First-principles data

Calculations on a free-standing ZrO2 slab (parent phase: tetragonal P42/nmc, orientation: (110), cation layers: 8) (indexed on a 3.6 × 3.6 × 5.2 Å cell, bare) with HSE06 on r2SCAN+rVV10 geometries (remark: not checked against measurements; it may have no barrier to the lower form; only metastable) yield a surface energy σ (mean of both faces) of 1.69 J/m^2, a ΔE vs. bulk monoclinic (P21/c) of 444.4 meV per cation and an absolute difference in E_vac between the top and bottom surfaces of 0.01 eV.
Calculations on the gas-phase dissociative ionization e⁻ + AsH2(OMe) → AsH(OMe)⁺ + H + 2 e⁻ with ωB97M-V//ωB97X-D3(BJ) (remark: not checked against measurements) yield a 0 K thermochemical limit for the reaction of 10.85 eV.
Calculations on Na on Hf's site in monoclinic HfO2 (space group P21/c) (net spin 2 μB at charge +1 and 1 μB at charge 0) with DD-r2SCAN (remark: the same atoms are lower as another defect; such values missed their lab check) yield a structural relaxation energy of the q = 0 state from the atomic positions of the q = +1 state of 1.61 eV.
With PBEsol, we obtain for monoclinic (P21/c) HfO2:Zr, 25% cation substitution, dopants in successive adjacent cation planes perpendicular to the polar phase's c direction (stress-free, Hf24Zr8O64 cell) (remark: not checked against measurements) an average high-frequency dielectric constant ε∞ of 5.04.
With HSE06 + one-dimensional multiphonon theory, we obtain for the H_i–Sn_Ga pair in monoclinic IGZO (space group P2/m) (with its cations ordered, net spin 1 μB at charge +1 and 0 μB at charge 0, in a metastable form at charge +1) (remark: one charge is never the lowest (negative U); the pair isn't bound at some charges; one vibration describes it poorly; other routes probably dominate; such values missed their lab check badly, and real capture can be far faster) a hole-capture cross section of the 0 charge state at 300 K, direct multiphonon process of 9.9e-17 cm², a hole-capture cross section of the 0 charge state at 150 K, direct multiphonon process of 1.4e-16 cm², a hole-capture cross section of the 0 charge state at 450 K, direct multiphonon process of 7.9e-17 cm², a hole capture coefficient Cp at 300 K by direct multiphonon capture, initial charge state 0 of 8.1e-10 cm³/s and a local Arrhenius activation energy of the cross-section for capturing a hole at charge 0, near 300 K of -0.01 eV.
With r2SCAN+rVV10, we obtain for the reaction Ru(EtCp)2 → C14H17Ru* + H* (by C-H scission; Ru(EtCp)2 = bis(ethylcyclopentadienyl)ruthenium) at a full inhibitor layer of butylamine (bound by BuNH2 → C4H10N* + ½ H2; 2.5 per nm²) on clean (0001) facet of Ru (1.57 nm² cell) (remark: an unconfirmed saddle) a Bader atomic charge of the Ru atom taking part in the reaction, at the transition state of 0.08 e, a Bader atomic charge of the C atom taking part in the reaction, at the transition state of -0.25 e and a Bader atomic charge of the H atom taking part in the reaction, at the transition state of -0.02 e.
With transition-state theory with Eckart tunneling on ωB97M-V//ωB97X-D3(BJ), we obtain for the gas-phase protolysis Ir(MeCp)(cod) + HI → Ir(cod)I + MeCpH (MeCpH: 1-methylcyclopentadiene, cod: 1,5-cyclooctadiene) (remark: this method missed its lab check on rates) a log10 of the high-pressure-limit rate constant (cm³ molecule⁻¹ s⁻¹) at 100 °C of -23.7, a log10 of the high-pressure-limit rate constant (cm³ molecule⁻¹ s⁻¹) at 200 °C of -21.7, a log10 of the high-pressure-limit rate constant (cm³ molecule⁻¹ s⁻¹) at 300 °C of -20.4 and a log10 of the high-pressure-limit rate constant (cm³ molecule⁻¹ s⁻¹) at 400 °C of -19.4.
With HSE06-D3(BJ)//r2SCAN+rVV10, we obtain for the etch step (*O)3SiCl + HF(g) → (*O)3SiF + HCl(g) (HF replacing Cl) on OH-terminated SiO2(101) (α-cristobalite, single silanols, 4.9 OH nm⁻²) (1.63 nm² cell) a calculated thin-slab bandgap (before the etch step, surface states included) of 7.70 eV, a position of the slab's highest filled level prior to reaction, with the vacuum level set to zero of -9.13 eV, a pre-reaction lowest unoccupied energy level of the slab with respect to vacuum of -1.43 eV, a calculated thin-slab bandgap (transition state, surface states included) of 7.36 eV, a calculated post-step slab gap (thin slab, incl. surface states, free of gaseous products) of 7.75 eV and a top of the slab's occupied states relative to vacuum at the end of the step, with any evolved gas removed of -9.14 eV.
With transition-state theory on HSE06-D3(BJ)//r2SCAN+rVV10, we obtain for tetrakis(dimethylamido)hafnium adsorbed on a full inhibitor layer of dichlorodimethylsilane (bound by SiMe2Cl2 + H* → SiC2H6Cl* + HCl; 2.6 per nm²) on a-Si3N4 with an areal density of 4.3 per nm² for NH2 and 4.3 per nm² for NH (1.16 nm² cell, gas at 10 Pa) (remark: not checked against measurements; one patch of a glass that a learned potential made; the slab has a lower form; with estimated vibrations) a log10 θ_mol,eq (fractional, non-reactive) at 250 °C of -8.2.
With ωB97X-D3(BJ), we obtain for gaseous Si(O)Me2⁺ (doublet, cation of: dimethyloxosilicon) a Hirshfeld charge of the silicon atom of 0.76 e, a Hirshfeld charge of the oxygen atom of -0.08 e, a sum of Hirshfeld atomic charges within each CH3 ligand of 0.16 e, a Hirshfeld spin density on Si of 0.04, a Hirshfeld spin density on O of 0.88 and a Hirshfeld spin on each CH₃ ligand of 0.04.
Calculations on an O vacancy in an Mo(110)-electrode stack of amorphous Al2O3 holding 6.2 more O per nm² (1.2 Å from the electrode's outer plane at interface 2, at a site bonded to 1 Al + 3 Mo, 8.9×10¹³ per cm²) with PBEsol (remark: one site in one model) yield an electrons donated by the defect to the electrode (Bader) of 0.92.
With ωB97M-V//PBE0-D3(BJ), we obtain for the gas-phase reaction Ta(OEt)5 → Ta(OH)(OEt)4 + C2H4 (remark: not checked against measurements) a one-step activation enthalpy at 298 K of 257.4 kJ/mol, a Gibbs free energy of activation at 298 K and 1 bar (one step) of 257 kJ/mol, a Gibbs free energy of activation at 500 K and 1 bar (one step) of 256 kJ/mol and a Gibbs free energy of activation at 700 K and 1 bar (one step) of 255 kJ/mol.
With r2SCAN+rVV10//rev-vdW-DF2, we obtain for the reaction Rh(Me-amd)(CO)2(g) + 2 (CH3)2NNH2(g) → Rh(s) + 2 CH3NCH2(g) + 4 HCN(g) + 2 CO(g) + 11/2 H2(g) (Me-amd: N,N'-dimethylacetamidinate) (remark: this method missed its lab check, putting depositions too far uphill) an E_elec(products) − E_elec(reactants) of 9.58 eV, a reaction free energy at 200 °C with each gas at 1 bar of 0.86 eV, a reaction free energy at 300 °C with each gas at 1 bar of -0.60 eV and a reaction free energy at 400 °C with each gas at 1 bar of -2.08 eV.
With B2GP-PLYP-D3(BJ)//ωB97X-D3(BJ), we obtain for gaseous MnBr(CO)2 (name: bromodicarbonylmanganese) (remark: not checked against measurements; spin-contaminated; a ground state's spin is unsure) an EA_adiab of 1.58 eV.
Calculations on the reaction MoOCl4 → MoOCl3* + Cl* at a full inhibitor layer of butanethiol (bound by BuSH → C4H9* + S* + ½ H2; 2.7 per nm²) on clean (110) facet of W (1.48 nm² cell) with r2SCAN+rVV10 (remark: not checked against measurements; an unconfirmed saddle; the inhibitors move aside, over an unknown barrier) yield an ETS relative to the separated reactants of -1.92 eV and a barrier height measured from the adsorbed state of 0.39 eV.
Calculations on the elementary step *IrCl3 + *H → *IrCl2 + *HCl on the Si-terminated (011) surface of IrSi (b < a < c setting) with RPBE//rev-vdW-DF2 (remark: this method puts whole depositions too far uphill; a bond is so stretched that an adsorbate may be little more than its pieces) yield a ΔE_rxn (species adsorbed separately) of 0.30 eV.
Calculations on the reaction OH* + aniline → NHPh* + H2O on Cu2O(100) with 5.6 bridging OH per nm² (a model of copper's native oxide) (1.43 nm² cell, gas at 10 Pa) with transition-state theory on optB88-vdW//r2SCAN+rVV10 (remark: r2SCAN+rVV10 missed its lab check on sticking probabilities) yield a log10 of the net rate per site in s⁻¹ at 150 °C, ignoring competing reactions of 2.0, a log10 of the net rate per site in s⁻¹ at 250 °C, ignoring competing reactions of 1.4, a log10 of the net rate per site in s⁻¹ at 350 °C, ignoring competing reactions of 1.0 and a log10 of the net rate per site in s⁻¹ at 450 °C, ignoring competing reactions of 0.8.
With detailed balance with unit sticking on optB88-vdW//rev-vdW-DF2, we obtain for adsorbed C2H4 on Mo(110) (remark: the same calculation in rev-vdW-DF2 missed its lab check on binding energies) a log10(kd/s⁻¹) for desorption at 200 °C of -0.9, a log10(kd/s⁻¹) for desorption at 300 °C of 2.2 and a log10(kd/s⁻¹) for desorption at 400 °C of 4.4.
With ωB97M-V/C-PCM//B3LYP-D4, we obtain for the aqueous reaction H2O + Hf(OH)3(NH2) → NH3 + Hf(OH)4 (undissociated molecules at 1 mol/L in pure water, no explicit solvent) (remark: checked against only a few measurements) a change in Gibbs energy on reaction at 25 °C of -97.4 kJ/mol.
Calculations on the reaction HCO* → CH* + O* on Ir(111) precovered with 5.8 CH per nm² (1.03 nm² cell) with harmonic transition-state theory on r2SCAN+rVV10//rev-vdW-DF2 (remark: the same calculation in rev-vdW-DF2 missed its lab check on clean surfaces' barriers; the barrier may be too high, as the path starts above the reactants' lowest state) yield a lg(k_fwd/s⁻¹) at 200 °C of -7.3, a lg(k_fwd/s⁻¹) at 300 °C of -3.7, a lg(k_fwd/s⁻¹) at 400 °C of -1.2 and a 300 °C reverse rate constant per site at unit coverages, log10(k/s⁻¹) of -1.8.
Calculations on interstitial Zn in 4H-SiC (space group P63mc) (with the pure elements as reservoirs) with r2SCAN with HSE06 band edges (remark: a lower state may be missing; not checked against measurements) yield a defect formation energy at mid-gap of 6.39 eV and an equilibrium charge state for a mid-gap Fermi level of 2 e.
With harmonic transition-state theory on optB88-vdW//rev-vdW-DF2, we obtain for the splitting of surface-bound CH3C(O)CHC(CH2)O into surface-bound CH3CCHC(CH2)O and O on the Co/Si-terminated (100) face of CoSi already carrying 15.4 adsorbed silicon atoms per square nanometer (1.17 nm² cell) (remark: the same calculation in rev-vdW-DF2 missed its lab check on clean surfaces' barriers; the surface itself rearranges; the layer rearranges into a higher form than its reference, and a lower one may exist) a 300 °C reverse rate constant per site at unit coverages, log10(k/s⁻¹) of -0.8.
Calculations on a dangling bond on an As atom back-bonded to one As, one Ga and one In, near the interface between Al2O3 and In0.5Ga0.5As(001) terminated by As (1.3 Å into the In0.5Ga0.5As from interface 1, the upper As-terminated (001) face of In0.5Ga0.5As against Al2O3, total charge 0, reaction: As-H + H′2 → As-H′ + HH′) with r²SCAN (remark: one path at one site in one model; not checked against measurements) yield an initial state (IS) energy with the noninteracting neutral passivated defect and H2 gas molecule as the reference of 0.11 eV, an energy at the top of the reaction barrier, taking the isolated uncharged passivated site plus H2 in vacuum as zero of 2.26 eV and a relative energy of the final state (zero = neutral passivated site alone + H2 gas) of 0.58 eV.
With a collision-limit estimate on r2SCAN-D4//PBE0-D3(BJ), we obtain for the gas-phase reaction Sr(allyl)2 → Sr(allyl) + allyl (remark: not checked against measurements) a log10 of the upper-bound first-order rate constant (s⁻¹) in the high-pressure limit at 200 °C of -5.6, a log10 of the upper-bound first-order rate constant (s⁻¹) in the high-pressure limit at 300 °C of -1.3 and a log10 of the upper-bound first-order rate constant (s⁻¹) in the high-pressure limit at 400 °C of 1.7.
Calculations on the O_i–In_Si pair in c-silicon (charge 0, Cs symmetry, atom: the defect's O, with 2 Si as neighbours) with r²SCAN yield a single-atom spring constant k_max along the stiffest direction with all other atoms clamped of 54.1 eV/Å², a self-force constant along the middle principal axis with the rest of the lattice frozen of 3.12 eV/Å² and a lowest eigenvalue of the single-atom Hessian (all other atoms frozen) of 1.35 eV/Å².
Calculations on a pair of neutral Ag and Ir atoms in vacuum (lowest electronic state found, relative to the separate atoms) with scalar-relativistic PBE0 (remark: not checked against measurements; lacks spin-orbit coupling, which matters here) yield an interatomic potential at 1.8 Å of 6.482 eV, an interatomic potential at 2 Å of 1.227 eV, an interatomic potential at 2.2 Å of -0.963 eV and an interatomic potential at 2.4 Å of -1.713 eV.
Calculations on the O_i–O_i pair in corundum (aluminum oxide) (in its lowest form at each charge) with DD-r2SCAN (remark: the supercell may bias an open shell's anisotropy; not checked against measurements) yield a lowest principal value of the elastic dipole tensor for q = +1, EF = E_VBM (positive = expansive) of 27.5 eV, a second-largest principal value of the elastic dipole tensor Pij at q = +1 with the Fermi level at the valence band edge (positive sign for expansion) of 32.1 eV and a most positive principal value of the elastic dipole tensor for charge state +1, Fermi level pinned at the VBM (positive for an expansive defect) of 42.2 eV.
Calculations on a pair of neutral Ca and I atoms in vacuum (lowest electronic state found, the interaction energy over the bare nuclei's repulsion) with scalar-relativistic r2SCAN (remark: not checked against measurements) yield a screening function at an interatomic distance of 0.25 Å of 0.178, a screening function at an interatomic distance of 0.3 Å of 0.139, a screening function at an interatomic distance of 0.35 Å of 0.109, a screening function at an interatomic distance of 0.4 Å of 0.0877, a screening function at an interatomic distance of 0.45 Å of 0.0719 and a screening function at an interatomic distance of 0.5 Å of 0.0599.
Calculations on the gas-phase dissociation PdOCl⁻ → PdCl⁻ + O with ωB97M-V//ωB97X-D3(BJ) (remark: not checked against measurements) yield an energy change on dissociation at 0 K of 3.58 eV.
Calculations on the gas-phase reaction Si(CH3)2(N(CH3)2)2 + HOSiH2OSiH2OH → Si(CH3)2(N(CH3)2)(OSiH2OSiH2OH) + HN(CH3)2 (path: proton relay through the neighboring OH; second reactant: a molecular model of a pair of neighbouring silanols; surface modeled: silica) with ωB97M-V//ωB97X-D3(BJ) yield an Eckart tunneling correction factor for the highest transition state at 100 °C of 1, an Eckart tunneling correction factor for the highest transition state at 200 °C of 1, an Eckart tunneling correction factor for the highest transition state at 300 °C of 1 and an Eckart tunneling correction factor for the highest transition state at 400 °C of 1.
Calculations on Ni vacancy in Ni5Al3 (space group Cmmm) (with the a axis shorter than b) with r²SCAN (remark: this method missed its lab check on diffusion in compounds) yield an energy barrier for migration in the a direction, Em of 1.43 eV, an activation energy for diffusion along a (formation + migration), stoichiometric crystal at 300 °C of 2.51 eV, a migration barrier along the a axis relative to the lowest metastable state on the path of 1.28 eV, a migration energy along the b axis of 1.43 eV, a Qb (formation plus migration), stoichiometric composition at 300 °C of 2.51 eV and an activation energy for b-axis migration, measured from the lowest-lying metastable configuration on the path of 1.28 eV.
Calculations on a Sn_P center in zinc-blende aluminum phosphide (charge -1, no free-carrier scattering) with HSE06 (partly with r2SCAN force constants) + T-matrix and Boltzmann transport (remark: the same calculation in r2SCAN missed its lab check on dopants that give free carriers; the defect's scattering is probably a little low) yield a lattice contribution to the thermal conductivity at 300 K with 1 × 10¹⁷ defects per cm³ of 105 W/(m·K), a lattice component of the thermal conductivity at 300 K with 1 × 10¹⁸ defects per cm³ of 99.5 W/(m·K), a lattice thermal conductivity κl (300 K, 1e19 defects/cm³) of 80.0 W/(m·K), a κL at 300 K with 1 × 10²⁰ defects/cm³ of 42.6 W/(m·K) and a 300 K lattice thermal conductivity at a defect density of 1E21 cm-3 of 14.5 W/(m·K).